First-principles data

Q: What does PBE0-D3(BJ)//ωB97X-D3(BJ) give for the gas-phase electron-impact dissociative ionization Cr(C$_2$H$_4$)(CO)$_4$ + e⁻ → C$_2$H$_4$⁺ + Cr(CO)$_4$ + 2e⁻ (remark: not checked against measurements)?
A: The thermochemical threshold energy at 0 K is 11.69 eV.

Task: estimate the r2SCAN result for Ca on Hf's site next to a vacancy of O in monoclinic HfO2 (P21/c) (on the O site with 3 Hf neighbours at a mean 2.08 Å, net spin 1 μB at charge +1 and 0 μB at charge 0) (remark: one charge is never the lowest (negative U); one charge would lose its carrier to a band; the host also self-traps holes; such energies were too low in their lab check).
Answer: vertical photoionization energy (hole release from charge +1) 0.88 eV

Task: estimate the RPBE ΔSCF on r2SCAN+rVV10 geometries result for an N atom (in C10H28N5Ta; bonded to 2 C and Ta; N-C 1.45 to 1.46 Å, N-Ta 2.01 Å; one of 3 alike) of reacted Ta(NMe2)5 (split into C10H28N5Ta (on Ir and O) and 2 × H (on Ir)) on (2×2) phase of fcc-site O on Ir(111) at 1/4 ML coverage (surface coverage 0.98 nm⁻²) (remark: not checked against measurements; other products may be lower).
Answer: core-level N 1s binding-energy shift (relative to N bonded to 2 C and Ta in gaseous Ta(NMe2)5, a mean over 5 such atoms, after adding the adsorbate-free surface's work function) 0.46 eV

Task: estimate the r2SCAN+rVV10 result for the ligand transfer O* + POCl3 → O-POCl2* + Cl*, which hands Cl to a top Si atom (originally bonded to 4 O) on a-SiO$_2$ with free OH at 1.4 per nm² (1.45 nm² surface cell) (remark: one patch of a glass that a learned potential made; the site is in a strained three-membered ring; the surface is metastable, as it has a lower form).
Answer: Cl-Si distance at the transition state (a bond that the reaction forms) 2.39 Å, P-O distance at the transition state (a bond that the reaction forms) 1.88 Å, P-Cl distance at the transition state (a bond that the reaction breaks) 2.17 Å and lower bound on the transition state's imaginary frequency 174 cm-1

Task: estimate the HSE06-D3//r2SCAN+rVV10 result for HCOOH adsorbed on fluorinated rutile TiO$_2$(110) with 5.2 terminal and 5.2 bridging F per nm² (molecularly adsorbed at 0.87 per nm²) (remark: not checked against measurements; depends on the slab's thickness; the surface is metastable, as it has a lower form).
Answer: adsorption energy (negative if bound) -0.31 eV

Q: What does r2SCAN+rVV10//rev-vdW-DF2 give for the reaction Rh(acac)(cod)* + O* → Rh(cyclo[CH2CH2CHCHCH2CHCHCH])(acac)* + OH* on Rh(100) (acac: acetylacetonate, cod: 1,5-cyclooctadiene) (remark: this method puts whole depositions too far uphill)?
A: The reaction energy (each species adsorbed separately) is -0.35 eV.

Q: What does rev-vdW-DF2 give for the band of the skeletal bend at O bonded to Al, C and Ru (mixed with the skeletal bend at Al bonded to C, O and three Ru; rock of CH3 bonded to C; the lower in wavenumber of 2 such; one mode per cell) at the reacting site after the step AlMe2(OiPr) → AlMe(OiPr)* + Me* on bare Ru(0001) surface (cell area 1.0 nm²) (remark: such values missed their lab check in r2SCAN+rVV10; the product may have lower forms)?
A: The harmonic wavenumber is 412 cm-1.

Task: estimate the DD-r2SCAN result for the Al-Ni pair (Al$_{Si}$–Ni$_{i}$) in elemental silicon-I (M$_{tot}$ = 1 μ_B at q = 0, M$_{tot}$ = 0 μ_B at q = -1).
Answer: transition level above valence band (0/-1) 0.63 eV and transition level below conduction band (0/-1) 0.52 eV

Task: estimate the LAK on r2SCAN geometries result for an O atom (bonded to 2 Ga and 1 Zn at 1.83 to 2.02 Å) in amorphous gallium zinc oxide with an atomic Ga:Zn ratio of 1:1 (defect-free quenched configuration #7) (remark: such values missed their lab check; a learned potential made the glass).
Answer: quadrupole coupling C_Q of ¹⁷O 2.55 MHz

Task: estimate the ωB97M-V/SMD//B3LYP-D4 result for the aqueous cleavage of the Si-C bond of Si(OH)2F-CH2SiH3 (a cluster model of SiC or SiCO) by F⁻ with NH4⁺ (3 further explicit waters, etchant at 1 mol/L, its parts already together, associative path) (remark: this method missed its lab check).
Answer: gas-phase electronic part of the Gibbs energy barrier at 25 °C 25.2 kJ/mol, continuum solvation part of the Gibbs energy barrier at 25 °C 61.1 kJ/mol, zero-point part of the Gibbs energy barrier at 25 °C 4.6 kJ/mol, thermal enthalpy part of the Gibbs energy barrier at 25 °C -2.0 kJ/mol and entropic (-TΔS) part of the Gibbs energy barrier at 25 °C 59.7 kJ/mol

Q: What does HSE06 give for the C-Si pair (CN–SiB) in hexagonal boron nitride (at the measured lattice, charge +1, spin 1/2, about Cs symmetry, nucleus: N with 2 B at 1.44 to 1.45 Å and 1 Si at 1.67 Å, 2.76 Å from the atom with the most spin, mean of 2 alike)?
A: The net p spin on the atom (in its PAW sphere) is 0.012 electrons.

Q: What does rev-vdW-DF2 give for SiI$_2$CH$_3$ on the mixed silicon/titanium-terminated Ti$_5$Si$_3$ (0001) surface (remark: the program warned about an electronic state)?
A: The net Bader charge on the adsorbate is -0.81 e, the work function change on adsorption (one adsorbate per 1.44 nm²) is -0.15 eV and the highest harmonic wavenumber of the adsorbate is 3043 cm-1.

Task: estimate the TASK result for N3≡Ga• + OH near the polar-face SiO$_2$/GaN interface (at a depth of 0.6 Å in GaN, measured from interface 1 between its Ga face (0001) and SiO$_2$) (remark: one site in one model; one charge is only metastable; a lower structure may be missing; the passivant also bonds to other atoms; its depth differs with its charge; the same calculation in HSE06 missed its lab check).
Answer: transition level above valence band of GaN (+2/+1) -0.94 eV and transition level above valence band of GaN (+2/0) -0.78 eV

Q: What does harmonic transition-state theory on rev-vdW-DF2 give for Hf(N(CH$_3$)$_2$)3(Cp)* → Hf(N(CH$_3$)$_2$)3* + (Cp)* on the Hf/N-terminated HfN(100) surface (remark: this method missed its lab check on barriers; a much lower path may exist; only an estimate, as no saddle converged)?
A: The log10 of the forward rate constant in s⁻¹ (200 °C) is 2.2, the log10 of the forward rate constant in s⁻¹ (300 °C) is 4.4, the log10 of the forward rate constant in s⁻¹ (400 °C) is 5.9, the log10 of the backward rate constant in s⁻¹ (300 °C, per site at unit coverages) is -7.3 and the log10 of the reaction probability per collision from the gas (300 °C) is 0.0.

Task: estimate the HSE06 + Boltzmann transport with a constant mean free path result for Ta$_4$Pd$_3$Te$_{16}$ (C2/m, No. 12) (relaxed using the r2SCAN functional, b the shortest axis and a the longest) (remark: the same calculation in r2SCAN missed its lab check; without dispersion, so weakly bound layers or chains may lie too far apart; the mean Hall coefficient's sign depends on the scattering that is assumed; may not be converged; so anisotropic that a polycrystal's value can lie far from the mean).
Answer: ordinary weak-field Hall coefficient at 295 K (negative if electron-like) (averaged over directions) 10.1 ×10⁻¹⁰ m³/C

Q: What does r2SCAN on r2SCAN+rVV10 geometries give for reacted O3 (split into 2 × O (on Si) and O (on Ge and Si)) on Si0.5Ge0.5(100)-(2×1), with one Cl on each dimer atom (coverage 0.82 per nm²) (remark: one random arrangement of the alloy; other products may be lower)?
A: The shift of the vacuum level by the adsorbate (relative to the adsorbate-free surface) is 0.04 eV.